Calculated properties

Q: What does MACE-MPA-0 (machine-learned potential) give for Ag5PO4Te in P4/nmm?
A: The formation energy is -0.96 eV/atom.

Task: estimate the DD-RSH-CAM result for C₄₈H₂₀Cl₄ in P-1, no. 2.
Answer: calculated smallest direct gap 3.529 eV